Compound & Symmetry & Case & Theory & Remark & Result & experiment \\
\hline
cubic cobalt & Fd-3m, cubic & - & DFT (PBEsol) & - & average DOS within approximately ±0.2 eV of the Fermi level 1.206 states/eV per atom; spin polarization near E$_F$ -71.80 %; largest atomic spin magnetic moment 1.811 μB & Co (phase not stated): ordered moment 1.71 μB (for Co, net of 3d and 4s parts, neutron diffraction) \\
orthorhombic IrCu$_3$ & Cmmm, orthorhombic & at 4 gigapascals & DFT (r2SCAN) & - & average DOS within approximately ±0.2 eV of the Fermi level 0.524 states/eV per atom; average v$_F$ 5.432 10⁵ m/s & - \\
hexagonal cobalt monosilicide & P6$_3$/mmc, hexagonal & - & revPBE & - & average DOS within approximately ±0.2 eV of the Fermi level 0.495 states/eV per atom & - \\
cubic TaZn$_2$ & Fd-3m, cubic & lattice parameters set to HfZn$_2$ values & DFT (PBE) & - & average DOS within approximately ±0.2 eV of the Fermi level 0.450 states/eV per atom & - \\
NiSBr & - & sheet & DFT (r2SCAN) & - & average DOS within approximately ±0.2 eV of the Fermi level 0.587 states/eV per atom & - \\
tetragonal thorium disilicide & I4/mmm, tetragonal & - & DFT (LDA) & doubtful & average DOS within approximately ±0.2 eV of the Fermi level 0.686 states/eV per atom & - \\
trigonal NbSnS$_3$Se & P3m1, trigonal & lattice parameters set to VSnS$_3$Se values & DFT (LDA) & - & average DOS within approximately ±0.2 eV of the Fermi level 0.404 states/eV per atom & - \\
Pt4Pd2Si3 & Amm2 & - & DFT (PBE) & - & average DOS within approximately ±0.2 eV of the Fermi level 0.232 states/eV per atom & - \\
InNi3 & Pmmm & on the lattice of PdNi3 & DFT (LDA) & - & average DOS within approximately ±0.2 eV of the Fermi level 0.886 states/eV per atom; average v$_F$ 2.875 10⁵ m/s & - \\
Ca3GeN & Pm-3m & - & DFT (PBE) & - & average DOS within approximately ±0.2 eV of the Fermi level 0.757 states/eV per atom; polycrystalline shear modulus in the Voigt-Reuss-Hill approximation 37.70 GPa; E$_{Hill}$ 92.25 GPa; stiffness matrix element C11 98.15 GPa; stiffness matrix element C12 34.31 GPa; stiffness matrix element C44 42.13 GPa & - \\
orthorhombic CaMgMn$_2$Bi$_4$ & Pmm2, orthorhombic & - & DFT (PBEsol) & doubtful & average DOS within approximately ±0.2 eV of the Fermi level 0.471 states/eV per atom & - \\
WNbS2Te2 & P-6m2 & - & DFT (r2SCAN) & - & average DOS within approximately ±0.2 eV of the Fermi level 0.658 states/eV per atom & - \\